Simulation summary

Formula; Case; Method; Remark; Transition-state destabilization relative to the clean surface, both energies referenced to the gas (positive = less stable) [eV]
MoF6* → MoF5* + F* on Mo(110) precovered with 5.3 CH3/nm²; supercell area of 1.12 nm²; RPBE//rev-vdW-DF2; "the barrier may be too high, as the path starts above the reactants' lowest state; it binds differently on the clean surface; the clean surface's value is doubtful"; 1.02
dissociation of adsorbed CH3CH(CH3)OH into adsorbed CH3CH(CH3)O and H on Ru(0001) at an EtCp precoverage of 1.9 nm⁻²; supercell area of 1.59 nm²; rev-vdW-DF2; "this method missed its lab check on clean surfaces' barriers; the clean surface's cell may differ in width"; -0.08